DFT results

## Hf3Nb2C5 (R-3m)
PET-OMAD-S (machine-learned potential) results
volume: 12 Å³ per atom

## B2NAs (#187), in the unit cell of B2NP
DFT-LDA results
lowest optical phonon at the zone centre (negative if imaginary): -382.0 cm⁻¹

## InGa3Sb4 (P-4m2)
GGA-PBEsol results
volume: 30 Å³ per atom

## NbMo3C2N2 (P3m1), +1.2% biaxial strain in the (0001) plane
r²SCAN results
strain normal to the (0001) plane: -0.615 %

## LaCuOS (#129), +1.5% biaxial strain parallel to (110)
PW91 results
computed smallest direct gap: 1.776 eV
experiment: unstrained LaCuOS (ZrCuSiAs type, P4/nmm): band gap 3.1 eV

## TiPt3Si4 (Pm)
GGA-PBEsol results
density of states within about 0.2 eV of the Fermi level: 0.574 states/eV per atom

## GaInAl2N4 (#123), at 8 GPa
revPBE results
mean electron effective mass: 0.28 electron masses

## B6N5As (#155)
DFT-LDA results
remark: doubtful: it includes the strain energy of another functional's geometry
formation energy: -0.9 eV per atom

## ordered Ga0.5Al0.5N (#156), +2.25% biaxial strain parallel to (0001), zero out-of-plane strain
HSE06@PBE results
computed smallest direct gap: 3.632 eV

## WMoS3Se (#8), -3% biaxial strain parallel to (100)
GFN1-xTB (tight binding) results
remark: doubtful
mean electron effective mass: 0.74 electron masses

## Ba3HfSn2O9 (P4/mmm)
PW91 results
remark: doubtful
hole mass (harmonic mean over directions): 1.473 m_e

## Al3AgSn (#8), at 10 GPa
GGA-PBE results
density of states within about 0.2 eV of the Fermi level: 0.362 states/eV per atom

## NbWMoSi6 (Fmm2), +1.2% biaxial strain in the (001) plane
PET-MAD-S 1.6 (machine-learned potential) results
energy relative to the unstrained cell: 5.769 meV/atom
mean in-plane stress, positive in tension: 5.452 GPa

## BiNbO4 (#65)
r²SCAN results
formation energy: -2.2 eV per atom

## ordered CsI0.5Br0.5 (#225)
r²SCAN results
lowest optical phonon at the zone centre (negative if imaginary): 52.69 cm⁻¹

## ordered Ta0.5Nb0.5O2 (#65)
GGA-PBEsol results
formation energy: -2.7 eV per atom